Calculated properties

- Al3Ir in P63/mmc, hexagonal, freestanding NW (wire axis ∥ [2-1-10], D = 0.95 nm), longitudinal transport at 300 K, one 20-atom Al15Ir5 unit per period, from projections onto atom-centered spheres: DFT-r2SCAN (remark: another spin state competes) share of the ballistic conductance (on the undercoordinated atoms) 83.0 %
- Q³ α-cristobalite SiO2(101) surface (4.9 SiOH nm⁻²), band of the Si-O stretch of OH bonded to Si (one mode per cell) at the reacting site after the step O-H* + Hf(OEt)4 → O-Hf(OEt)3* + EtOH, in-plane cell area of 1.6 nm²: DFT-PBEsol (remark: such values missed their lab check in r2SCAN+rVV10; the product may have lower forms) harmonic wavenumber 954 cm-1
- wurtzite GaN in P63mc, Sc on Ga's site next to a vacancy of Ga, charge -2, spin 1/2, about C1 symmetry, nucleus: Sc with 4 N at 1.94 to 2.17 Å, part of the defect, 4.59 Å from the atom with the most spin: DFT-HSE06 (remark: transition-metal guests' couplings missed their lab check) isotropic ⁴⁵Sc hyperfine coupling a -0.33 MHz, axial ⁴⁵Sc hyperfine coupling b (A∥ = a + 2b) -0.28 MHz
- θ-Al2O3 in C2/m, Ga on Al's site next to Hf on Al's site, charge 0, spin 1/2, on the Al site with 4 O at a mean 1.77 Å and the Al site with 6 O at a mean 1.93 Å, about C1 symmetry, nucleus: Al with 6 O at 1.83 to 2.00 Å, 3.06 Å from the atom with the most spin: r2SCAN on HSE06 geometries (remark: this charge is never the stable one; the isotropic part lacks core polarization) isotropic ²⁷Al hyperfine coupling a 50.2 MHz, axial ²⁷Al hyperfine coupling b (A∥ = a + 2b) 1.51 MHz
- gas-phase reaction HfCp2Cl2 + cyclo[OSiH2OSiH2OSiH2] → Hf(OSiH2OSiH2OSiH2(cyclo[CHCHCHCHCH]))CpCl2, second reactant: a molecular model of a siloxane ring of three Si; surface modeled: silica: ωB97X-D3(BJ) (remark: another of the model's groups binds in the highest saddle, which may lie too low) activation entropy at 298 K and 1 bar (from separated reactants, singlet path) -208.7 J/(mol K), zero-point contribution to the activation enthalpy (from separated reactants, singlet path) 4.6 kJ/mol
- HZO (HfZrO4) in Pc, monoclinic, Sb_Hf center, M_tot = 1 μ_B at q = -4, M_tot = 0 μ_B at q = -5: HISS (remark: one charge is never the lowest (negative U); the same atoms are lower as another defect; an unsure charge correction; such values missed their lab check) vertical photoionization energy (electron release from charge -5) 2.34 eV
- lone cobalt adatom on a pseudomorphic Re monolayer film on Ru(0001): r2SCAN+rVV10 (remark: this method missed its lab check on metal adatoms; the added element's arrangement is assumed) adsorption energy from the free atom (negative if bound) -4.349 eV
- a shorted capacitor of polar (Pca21) Hf0.5Zr0.5O2 (001) between RuAl(110) electrodes, 8 cation planes thick, ordered alloy, CsCl-type RuAl strained to fit the film, abrupt single-domain model, polarization counted from cubic fluorite, with 1/2 F added for each outermost cation at its top interface, polarized toward the top interface: PBEsol on r2SCAN+rVV10 geometries (remark: the same calculation in HSE06 missed its lab check) electron barrier (interface that the polarization points away from) 1.46 eV, electron barrier (interface that the polarization points toward) 1.89 eV, hole barrier (interface that the polarization points away from) 2.58 eV, hole barrier (interface that the polarization points toward) 2.15 eV
- reaction Ru(dmbd)(CO)3* → Ru(CO)3* + dmbd* on Al-terminated RuAl(100) precovered with 1.9 CH3CH(CH2)CH3 per nm², 1.61 nm² cell, dmbd: 2,3-dimethylbutadiene: harmonic transition-state theory on RPBE//rev-vdW-DF2 (remark: DFT didn't follow the whole path; may be too fast, as any rise to the separated fragments isn't counted; the reactant is unbound in this method, so this means little) log10 of the forward rate constant in s⁻¹ (200 °C) 10.6, log10 of the forward rate constant in s⁻¹ (300 °C) 11.0, log10 of the forward rate constant in s⁻¹ (400 °C) 11.4
- single bromine atom on a pristine suspended graphene membrane, as landed: r2SCAN+rVV10 (remark: within the noise) harmonic wavenumber of the guest with the sheet held still (highest mode) 67 cm-1, harmonic wavenumber of the guest with the sheet held still (2nd highest mode) 24 cm-1, harmonic wavenumber of the guest with the sheet held still (3rd highest mode) 19 cm-1
- hafnium carbide (HfC) in Fm-3m, cubic, one B atom captured by the Hf monovacancy, B (4 C neighbours), off-lattice host C, energy incl. vacancy formation, μ_B = α-rhombohedral B, μ_Hf = pure Hf: r2SCAN+rVV10 on rescaled r2SCAN geometries (remark: not checked against measurements) solution energy (without zero-point energy) 7.30 eV
- YCoGe2 in Cmcm, orthorhombic: LAK (remark: not checked against measurements) product ρλ of resistivity and mean free path (constant mean free path, along a) 11.6 ×10⁻¹⁶ Ω m², product ρλ of resistivity and mean free path (constant mean free path, along b) 37.8 ×10⁻¹⁶ Ω m², product ρλ of resistivity and mean free path (constant mean free path, along c) 9.35 ×10⁻¹⁶ Ω m², product ρλ of resistivity and mean free path (constant mean free path, averaged over directions) 13.7 ×10⁻¹⁶ Ω m²
- encounter complex for gas-phase conversion of RhCl(CO)2 and GeH4 into RhH(CO)2 and GeH3Cl by ligand exchange, 2S+1 = 1: PBE0-D3(BJ)//ωB97X-D3(BJ) (remark: not checked against measurements) enthalpy at 298 K relative to the separated reactants -73.1 kJ/mol
- W on Ga's site with added H near the interface of amorphous Al2O3 on β-Ga2O3(-201), β-Ga2O3, 2.3 Å from interface 1: DFT-HSE06 (remark: one site in one model; the passivant doesn't stay bonded at the defect; its depth differs with its charge) net spin moment (charge state +4) 0.00 μB
- gaseous Al(CH3CH2O)(CH3)2: ωB97X-D3(BJ) dipole moment 1.03 D
- Ge self-diffusion along the Σ9 (221)[1-10] symmetric tilt grain boundary in diamond-cubic Ge, charge state q = 0: DD-PBE0 (remark: not checked against measurements; a filled level lies in the conduction band, so the defect's own charge may not be the cell's; its electronic state is unsure) migration barrier of the Ge self-interstitial (along [1-10]) 0.37 eV
- diamond cubic Si in Fd-3m, Au on Si's site next to In on Si's site, charge 0, spin 1, about C3v symmetry, nucleus: Si with 4 Si at 2.35 to 2.36 Å, 5.72 Å from the atom with the most spin, mean of 3 alike: DD-PBE0 on HSE06 geometries (remark: the ground state is unsure; the isotropic part lacks core polarization) isotropic ²⁹Si hyperfine coupling a -5.36 MHz, axial ²⁹Si hyperfine coupling b (A∥ = a + 2b) -1.47 MHz
- Si0.5Ge0.5(100)-(2×1) with the single dangling bond of every dimer atom passivated by H, band of the Si-H stretch of SiH bonded to Ge and two Si (mixed with the Si-H stretch of SiH bonded to two Ge and Si; Si-H stretch of SiH bonded to three Ge; one mode per cell), in-plane cell area of 1.2 nm²: DFT-PBEsol (remark: not checked against measurements; one random arrangement of the alloy; rough, from few k-points) infrared intensity (per cell, summed over both in-plane directions) 35 km/mol
- SiO2 on strained Si0.75Ge0.25(110), lattice-matched in-plane to Si, Si dangling bond (backed by three Si, a centre of the Pb family) near the interface, 0.9 Å into the Si0.75Ge0.25 from interface 1, total charge 0, reaction: Si• + H2S → Si-SH + H: RPBE + transition-state theory with a kT/h prefactor (remark: one path at one site in one model; the bonds that change differ from those named; the released atom ends up bonded, not free; the products have a lower arrangement; not checked against measurements) log10 of the zero-point-corrected reverse rate per second (at 125 °C) 9.9, log10 of the zero-point-corrected reverse rate per second (at 400 °C) 11.3
- a-In-Zn-O (cation ratio In:Zn = 1:5), Zn atom (bonded to 4 O; 1.98 Å from the defect) at an O vacancy (charge 0; the missing O was bonded to 2 In and 2 Zn; nearest metals In at 1.5 Å, Zn at 2.0 Å, In at 2.5 Å, Zn at 2.5 Å and Zn at 3.3 Å): DFT-r2SCAN (remark: such values missed their lab check; a learned potential made the glass; includes a lasting rearrangement of the glass) quadrupole coupling C_Q of ⁶⁷Zn 16.8 MHz, field-gradient asymmetry η 0.70
- amorphous Ga-Zn oxide (Ga:Zn = 5:1), Ga atom (bonded to 5 O; to 4 O without the defect; 3.57 Å from the defect) at interstitial H (charge -1; as a hydroxyl; nearest metals Ga at 2.2 Å, Zn at 2.5 Å, Ga at 2.5 Å, Ga at 2.7 Å and Ga at 3.1 Å): DFT-r2SCAN (remark: not checked against measurements; a learned potential made the glass; metals trap two of the electrons; includes a lasting rearrangement of the glass; without the cell's charged background, about 0.2 eV higher per unit of positive charge; with the core hole its sign may differ) initial-state Ga 1s binding-energy shift (relative to its element's mean in the defect-free film) -0.62 eV, initial-state Ga 1s binding-energy shift (relative to the same atom without the defect) -0.49 eV
- oxygen interstitial near the heterointerface of an amorphous Al2O3 film on amorphous InGa3Zn2O8, interface 1, depth 5.8 Å (a-InGa3Zn2O8), coordinated by 1 O at charge +2 and by 1 Ga, 2 In, 1 Zn at charge -2: DFT-HSE06 (remark: one site in one model; a metastable level; the glass itself may hold the carrier; the defect moves or rebonds away from this site; its depth differs with its charge; this method missed its lab check; includes rebonding) mass-weighted displacement ΔQ between the charge states (0/-1) 15.6 amu^½ Å
- thermally activated ALD of Ir on iridium (111) with an Ir(hexafluoroacetylacetonato)(CO)2 half-cycle followed by the H2O2 half-cycle, doses: 10 Pa for 2 s then 100 Pa for 10 s, with 5 s purges, hfac: hexafluoroacetylacetonate: a mean-field microkinetic model on rev-vdW-DF2 (worse than guessing on published processes) (remark: this model missed its lab check; the model has no sink for the precursor's carbon, so any that stays limits growth; no growth of Ir, with solid IrO2 favoured; that may be false, as this functional puts deposition too far uphill) net Ir growth per cycle (200 °C) 0.00 atoms/nm²
- iridium monosilicide (IrSi) in Pnma, orthorhombic, Pd_Si center, Δμi ≤ 0 and vacancy E_f ≥ 0 as the only bounds on the rich limits, no limits from other compounds: optB86b-vdW on r2SCAN geometries (remark: not checked against measurements) solution energy (Ir-rich, Pd from bulk Pd) 1.57 eV, solution energy (Si-rich, Pd from bulk Pd) 2.87 eV